Pb4Cd2Te5Se in C2/m was studied in HSE06, where its computed bandgap energy equals 0.38 eV.